Calculated properties

SiO<sub>2</sub> on unstrained Si<sub>0.75</sub>Ge<sub>0.25</sub>(001), model's 4 Si atoms bonded to two Si, one Ge and one O in the Si0.75Ge0.25 in a stack by PBEsol on HSE06 geometries (remark: atoms' shifts narrowly missed their lab check; one small model of the interface; the alloy is an ordered stand-in; the frozen core made Si's shifts 12% too large in test molecules) → mean initial-state Si 2p binding-energy shift (relative to the mean line inside the Si0.75Ge0.25) 0.50 eV, lowest initial-state Si 2p binding-energy shift (relative to the mean line inside the Si0.75Ge0.25) 0.40 eV, highest initial-state Si 2p binding-energy shift (relative to the mean line inside the Si0.75Ge0.25) 0.65 eV
SiO2 on Si(001) under 1.5% biaxial tension, model's 3 Si atoms bonded to three Si and one H in the Si in a stack by PBEsol on HSE06 geometries (remark: atoms' shifts narrowly missed their lab check; one small model of the interface; the frozen core made Si's shifts 12% too large in test molecules) → mean initial-state Si 2p binding-energy shift (relative to the mean line inside the Si) -0.28 eV, lowest initial-state Si 2p binding-energy shift (relative to the mean line inside the Si) -0.40 eV, highest initial-state Si 2p binding-energy shift (relative to the mean line inside the Si) -0.06 eV